According to r2SCAN+rVV10, RbPuSeS (space group R3m) has a formation energy from the elements of -1.85 eV per atom.
At the r2SCAN+rVV10 level, monoclinic KZnSbS3 (space group P2_1/m) shows a formation energy from the elements of -0.85 eV per atom.
At the r2SCAN+rVV10 level, triclinic C10H16O10Zn (space group P-1) shows a formation energy from the elements of -0.70 eV per atom.
At the r2SCAN+rVV10 level, monoclinic cobalt palladium selenide CoPd2Se6 (space group C2/m) shows a formation energy from the elements of -0.28 eV per atom.
At the r2SCAN level, Ce2CuGe6 (space group Amm2) shows a formation energy from the elements of -0.46 eV per atom.
According to r2SCAN+U, monoclinic W3O6(P2O7) (space group P2_1/m) has a formation energy from the elements of -2.30 eV per atom.
According to r2SCAN+rVV10, Fr2PdSe2 (space group Immm) has a formation energy from the elements of -1.01 eV per atom.
At the r2SCAN level, tetragonal strontium calcium palladium germanide Sr2CaPd4Ge3 (space group P-4m2) shows a formation energy from the elements of -0.73 eV per atom.
At the r2SCAN+rVV10 level, trigonal rubidium silver gallium chloride RbAgGa2Cl8 (space group P-3) shows a formation energy from the elements of -1.49 eV per atom.
At the r2SCAN level, tetragonal lanthanum palladium zinc germanide La2Pd3ZnGe4 (space group P-4m2) shows a formation energy from the elements of -0.82 eV per atom.
According to r2SCAN+U, orthorhombic copper(II) oxysulfate (Cu2O(SO4)) (space group Pnnm) has a formation energy from the elements of -1.14 eV per atom. In the lab, Cu2O(SO4) (C2/m) shows a formation enthalpy of -223.8 kcal/mol (single crystal, 298 K).
According to r2SCAN, monoclinic Y4COS2 (space group P2/m) has a formation energy from the elements of -2.11 eV per atom.
At the r2SCAN level, tetragonal V-Fe-Pd-Pt compound VFePdPt (space group I-4m2) shows a formation energy from the elements of -0.35 eV per atom.
According to r2SCAN, Cu2InRuO6 (space group P-1) has a formation energy from the elements of -1.07 eV per atom.
At the r2SCAN level, hexagonal V-Ga compound V6Ga5 (space group P6_3/mmc) shows a formation energy from the elements of -0.27 eV per atom.
According to r2SCAN+rVV10, Pb3OSeS (space group P21/m) has a formation energy from the elements of -0.85 eV per atom.
According to r2SCAN, VCrAlC (space group P-6m2) has a formation energy from the elements of -0.36 eV per atom.
At the r2SCAN level, orthorhombic Ag8TeSe6 (space group Pmn2_1) shows a formation energy from the elements of -0.07 eV per atom.
At the r2SCAN level, monoclinic Ag-Au-In-Bi compound AgAu7In2Bi2 (space group C2/m) shows a formation energy from the elements of -0.04 eV per atom.
According to r2SCAN+rVV10, monoclinic rubidium copper tungsten sulfide RbCuWS4 (space group P2_1/m) has a formation energy from the elements of -0.83 eV per atom.
According to r2SCAN+rVV10, monoclinic USbS4 (space group C2/m) has a formation energy from the elements of -0.98 eV per atom.
At the r2SCAN level, tetragonal Rb2RhBr2F4 (space group I4/mmm) shows a formation energy from the elements of -1.99 eV per atom.
According to r2SCAN, orthorhombic Cm3ReN6 (space group Cmc2_1) has a formation energy from the elements of -1.00 eV per atom.
According to r2SCAN, ZrCo2Ni (space group Cmcm) has a formation energy from the elements of -0.20 eV per atom.
At the r2SCAN+rVV10 level, orthorhombic C20H10N4O4 (space group Cmce) shows a formation energy from the elements of -0.14 eV per atom.
At the r2SCAN level, Sr2Pd2Ga (space group Immm) shows a formation energy from the elements of -0.69 eV per atom.
According to r2SCAN+U, Tl2SrUF8 (space group Pmmm) has a formation energy from the elements of -3.38 eV per atom.
At the r2SCAN+rVV10 level, monoclinic strontium indium arsenide Sr3In2As4 (space group C2/c) shows a formation energy from the elements of -1.04 eV per atom.
According to r2SCAN+rVV10, tetragonal Zn2AsAt (space group I-42d) has a formation energy from the elements of -0.30 eV per atom.
According to r2SCAN, monoclinic palladium platinum germanide PdPt3Ge4 (space group Pm) has a formation energy from the elements of -0.47 eV per atom.
At the r2SCAN level, monoclinic chromium rhodium arsenide Cr3RhAs4 (space group P2/m) shows a formation energy from the elements of -0.40 eV per atom.
According to r2SCAN, tetragonal Mo-Pt-Cu compound MoPt14Cu (space group P4/mmm) has a formation energy from the elements of -0.13 eV per atom.